TiBi2AlO6 [R-3] was studied in MACE-MPA-0 (machine-learned potential), where its enthalpy of formation equals -2.19 eV per atom.